Simulation summary

Q: What does PBEsol give for Zn₇SeS₅Te (Cm, no. 8)?
A: The calculated band gap is 0.94 eV.